When Ti6Ir5Ga (space group C2/m) is calculated with r²SCAN, the bulk modulus is 216 GPa.